NbSn12 (Cmmm)
functional: r2SCAN meta-GGA
average volume per atom: 28 Å3/atom